Simulation summary

crystal; symmetry; case; theory; remark; result
Sc3AgAu2Al3; P31c; -; DFT (PBEsol); -; calculated bandgap 0.00 eV
Ti3Te5; P-1; neutral vacancy on the Ti sublattice (V_Ti) (site 4 of 4), 32-atom simulation cell; DFT (PBEsol); -; near-Fermi-level density of states (DOS, window half-width ≈ 0.4 eV) 0.638 states/eV per atom
tetradymite-type Sb2SeTe2; -; In-on-Sb substitution (In_Sb), substituted fraction x = 1/14; r2SCAN+D3(BJ); -; "lattice parameter a 4.193 Å; unit cell dimension c 30.52 Å; average distance from the dopant site to its 6 nearest neighbors 2.908 Å; atomic volume change ΔΩ/Ω_0 -0.360 %"
YRhBi2; P4/nmm; (100) surface plane, d_slab = 4.5 Å; DFT-LDA; doubtful: it includes the strain energy of another functional's geometry; surface formation energy 0.76 J/m²